Simulation summary

[hybrid DFT (HSE06)] Ca2BiO4 [Fd-3m], neutral O vacancy, 56-atom cell: electronic density of states near the Fermi level (within about 0.4 eV) = 0.262 states/eV per atom
[DFT (r2SCAN)] (010)-oriented La6BiSe5 surface [C2/m, no. 12], film 6.5 angstroms in thickness: E_surf = 0.9 J m-2
[PBEsol+U] Ho2SbO2 [I4/mmm, no. 139]: electronic density of states near the Fermi level (within about 0.2 eV) = 0.128 states/eV per atom, spin polarization ratio near the Fermi energy = -0.11 %, largest single-site spin moment (m_max) = 3.944 μB
[DFT (r2SCAN)] (010)-oriented Cu2HgGeSSe3 surface [Cm, no. 8], film 12.1 angstroms in thickness: ionization potential = 5.5 eV
[DFT (PBEsol)] ZrScCo4Al2 [P4/mmm, no. 123]: net spin moment = 0.1 μB per atom
[r2SCAN+SOC] Pt5GaBi [P4/mmm, no. 123], Ag-on-Bi substitution (Ag_{Bi}), substituted fraction x = 1/4: electronic density of states near the Fermi level (within about 0.4 eV) = 0.514 states/eV per atom
[DFT (r2SCAN)] ZnIn2GeO6 [R3, no. 146], neutral He in an interstitial position (He_{i}), periodic cell with 40 atoms: calculated maximum bandgap in the neighbourhood of the Fermi energy = 2.249 eV, calculated electronic gap between occupied and empty levels = 2.249 eV
[HSE12s] Ra2TeH2, film with its surfaces parallel to the (101) planes, thickness: approx. 8 Å, indexing: ordered cell: calculated bandgap = 2.2 eV
[r2SCAN+SOC] (010)-oriented LaGa3 surface [C2/m, no. 12], film 10.6 angstroms in thickness: electronic density of states near the Fermi level (within about 0.2 eV) = 0.375 states/eV per atom
[r2SCAN+SOC] LaPdAgSn2 [P4/nmm, no. 129] (remark: doubtful: it includes the strain energy of another functional's geometry): E_form = -0.7 eV/atom
[hybrid DFT (HSE06)] (10-10)-oriented Sc2Fe3Cu surface [P63/mmc, no. 194], film 8.3 angstroms in thickness: calculated bandgap = 0.0 eV
[PET-MAD-S 1.6 (machine-learned potential)] Na2ThF6 [P-31m, no. 162]: mean atomic volume = 16 Å3/atom